Calculated properties

iodine in platinum at 450 K / r2SCAN / E_seg,min -1.504 eV / change in crystal volume due to one solute atom 8.119 Å^3
gallium in platinum at 800 K / r2SCAN / E_seg,min -0.536 eV / change in crystal volume due to one solute atom -1.340 Å^3